Simulation summary

| Formula | Symmetry | Theory | Volume per atom [Å³ per atom] |
|---|---|---|---|
| VHfF₈ | Cccm | r2SCAN+rVV10 | 13.4 |